Simulation summary

Calculations on TaWMo4 (100) (Cmmm, #65) (6.7 Å slab) with r²SCAN yield a surface energy of 3.23 J/m².